DFT results

Q: What does HSE give for Ag2Zn in I4/mmm (+2.4% biaxial strain in the (100) plane)?
A: The V/N is 16.8 Å3/atom.

Task: estimate the r²SCAN+SOC result for rhombohedral SrAg4P2 in R-3m.
Answer: formation energy per atom -0.34 eV per atom

Task: estimate the MACE-MPA-0 (machine-learned potential) result for monoclinic MgGeSb2O8 in C2/m.
Answer: V/N 12.9 Å3/atom

Q: What does r²SCAN+rVV10 give for orthorhombic NiGe in Pnma (-2% uniaxial strain along [001])?
A: The N(E) within ~0.2 eV of E_F is 0.273 states/eV per atom, the strain-induced change in total energy is 2.112 meV/atom and the uniaxial stress (tension positive) is -2.544 GPa.

Task: estimate the HSE03+SOC result for Ti2WIn in P4/mmm.
Answer: N(E) within ~0.2 eV of E_F 0.489 states/eV per atom, mean Fermi velocity ⟨v_F⟩ 4.068 10⁵ m/s, Hill shear modulus 72.40 GPa, VRH Young's modulus 186.6 GPa, elastic modulus C11 253.6 GPa and elastic modulus C12 112.4 GPa

Q: What does PET-OMat-S (machine-learned potential) give for Heusler Fe2MnSi (biaxially strained by -1.6% in the (110) plane)?
A: The strain-induced change in total energy is 9.599 meV/atom and the mean biaxial stress (tension positive) is -9.022 GPa.

Q: What does r²SCAN give for orthorhombic ditantalum pentoxide in Cmmm (under +2.4% shear between [100] and [010])?
A: The strain-induced change in total energy is 0.385 meV/atom and the tangential stress is 0.377 GPa.

Task: estimate the r²SCAN result for Co2ZrGe2 in I4/mmm (+1.6% biaxial strain in the (110) plane).
Answer: out-of-plane strain ε_⊥ for the (110) orientation -0.992 %

Task: estimate the optPBE-vdW result for MgIn2Cl4 in C2/m.
Answer: V/N 27.5 Å3/atom

Q: What does GGA-PBEsol give for orthorhombic NbTiGe in Ima2?
A: The polycrystalline longitudinal sound velocity is 6.520 km/s, the v_t (polycrystal) is 3.833 km/s and the Θ_D (elastic) is 500.1 K.

Q: What does PET-MAD-S 1.6 (machine-learned potential) give for monoclinic TlKCs2F4 in Cm?
A: The formation energy per atom is -2.63 eV per atom.

Q: What does SCAN give for InAuNiSn in P3m1?
A: The N(E) within ~0.2 eV of E_F is 0.440 states/eV per atom and the mean Fermi velocity ⟨v_F⟩ is 8.452 10⁵ m/s.

Task: estimate the PET-OMat-S (machine-learned potential) result for tetragonal GaCo2Sc3 in P4/mmm (remark: without LO-TO splitting).
Answer: maximum zone-center phonon frequency (no LO-TO splitting) 287 cm-1

Q: What does r²SCAN+rVV10 give for IrNiCu4 in P4/mmm?
A: The V/N is 11.7 Å3/atom.

Q: What does r²SCAN+SOC give for rhombohedral Al3PdZr2 in R-3m?
A: The N(E) within ~0.2 eV of E_F is 0.876 states/eV per atom.

Q: What does GGA-PBEsol give for cubic Ru2NbTi in Fm-3m?
A: The ν_H is 0.363, the polycrystalline longitudinal sound velocity is 5.980 km/s, the v_t (polycrystal) is 2.770 km/s and the Θ_D (elastic) is 378.3 K.

Q: What does DFT-LDA give for monoclinic Tl2Y2Te3S in Cm?
A: The m_e* is 0.74 m₀.

Task: estimate the HSE result for tetragonal ZnZr in P4/mmm (remark: doubtful).
Answer: mean Fermi velocity ⟨v_F⟩ 3.437 10⁵ m/s

Q: What does HSE give for orthorhombic PbCdGeO4 in Pmc21 (remark: doubtful)?
A: The calculated smallest direct gap is 0.333 eV.

Task: estimate the DFT-LDA result for cubic Ga4Cr in Im-3m.
Answer: formation energy per atom -0.18 eV per atom

Q: What does r²SCAN+D4 give for CuC4N2H4Cl2 in C2/m?
A: The largest atomic spin magnetic moment is 0.608 μB.

Q: What does HSE give for Cu2CdPbS2Se2 in C2?
A: The calculated VBM–CBM gap is 0.00 eV.

Task: estimate the HSEsol result for cubic scandium(III) nitride (+4.5% axial strain in the [111] direction).
Answer: calculated smallest direct gap 1.743 eV, strain-induced change in total energy 30.72 meV/atom and uniaxial stress (tension positive) 19.93 GPa
Measurements on unstrained ScN (rock-salt, Fm-3m) find a smallest direct gap of 2.1 eV.

Q: What does DFT-LDA give for monoclinic Bi3AuO6 in P2/m?
A: The m_e* is 1.03 m₀.